According to r2SCAN+rVV10, HfGeSe$_{3}$ [Pnma, no. 62] has a b-axis hole effective mass of 0.69 m_0, a m$_{h}$* (∥ a) of 2.2 m_0 and a hole effective mass along c of 5.4 m_0.

According to r2SCAN+rVV10, GaLaSe$_{2}$ [Pmc2$_{1}$, no. 26] has a hole effective mass along c of 0.21 m_0, a m$_{h}$* (∥ a) of 0.79 m_0 and a b-axis hole effective mass of 0.89 m_0.

According to r2SCAN+U, ScCoAg$_{2}$F$_{7}$ [Imma, no. 74] has a m$_{h}$* (∥ a) of 3.4 m_0.

At the r2SCAN+rVV10 level, C$_{13}$H$_{12}$BrN$_{3}$O$_{4}$ [Cc, no. 9] shows an effective hole mass along a direction tilted 8° from the c axis of 6.4 m_0, a b-axis hole effective mass of 23 m_0 and a valence-band hole effective mass at an angle of 8° to the reciprocal axis a* of 28 m_0.

According to r2SCAN+rVV10, C$_{9}$H$_{16}$N$_{2}$O$_{3}$ [P$\bar{1}$, no. 2] has a hole eff. mass (8° from [11$\bar{1}$]) of 3.4 m_0 and a hole eff. mass (17° from [1$\bar{1}$0]) of 34 m_0.

According to r2SCAN meta-GGA, SnCaBa [P4/nmm, no. 129] has a valence-band hole effective mass within the ab plane of 0.81 m_0 and a hole effective mass along c of 4.0 m_0.

According to r2SCAN+rVV10, ThCs$_{2}$Cl$_{6}$ [P$\bar{3}$m1, no. 164] has a valence-band hole effective mass within the ab plane of 4.6 m_0 and a hole effective mass along c of 2.8 m_0.

According to r2SCAN+rVV10, ReCsBr$_{4}$ [Pbca, no. 61] has a b-axis hole effective mass of 3.8 m_0, a m$_{h}$* (∥ a) of 4.4 m_0 and a hole effective mass along c of 15 m_0.

According to r2SCAN meta-GGA, scheelite-type YVO4 [I41/a] has a valence-band hole effective mass within the ab plane of 2.3 m_0 and a hole effective mass along c of 9.8 m_0.

According to r2SCAN+rVV10, C$_{6}$H$_{6}$AgNO$_{3}$S [P2$_{1}$/c, no. 14] has a b-axis hole effective mass of 3.0 m_0, a hole effective mass at 3° from the c* axis of 7.2 m_0 and an effective mass of holes at 3° to the a-axis of 20 m_0.

At the r2SCAN+rVV10 level, C$_{6}$H$_{9}$ClN$_{4}$O$_{5}$ [P$\bar{1}$, no. 2] shows a hole eff. mass (3° from [110]) of 1.6 m_0 and an effective mass of holes in the [1$\bar{1}$0] direction of 2.7 m_0.

At the r2SCAN meta-GGA level, PuLiRbO$_{3}$ [P2$_{1}$/m, no. 11] shows a b-axis hole effective mass of 0.80 m_0 and a hole eff. mass (2° from [101]) of 35 m_0.

According to r2SCAN+rVV10, PaAgTl$_{2}$Te$_{4}$ [P2/m, no. 10] has a b-axis hole effective mass of 0.38 m_0, an effective mass of holes in the [101] direction of 0.47 m_0 and a hole eff. mass (9° from [10$\bar{1}$]) of 0.95 m_0.

According to r2SCAN meta-GGA, PbHg2F8 [I-42m] has a valence-band hole effective mass within the ab plane of 3.5 m_0 and a hole effective mass along c of 1.6 m_0.

At the r2SCAN+rVV10 level, C$_{14}$H$_{15}$AlBCl$_{4}$NO$_{2}$ [P$\bar{1}$, no. 2] shows a hole eff. mass (6° from [110]) of 3.6 m_0 and a hole eff. mass (12° from [1$\bar{1}$0]) of 13 m_0.

According to r2SCAN meta-GGA, Tb4GaSbS9 [Aea2] has a m$_{h}$* (∥ a) of 1.7 m_0, a b-axis hole effective mass of 2.5 m_0 and a hole effective mass along c of 6.6 m_0.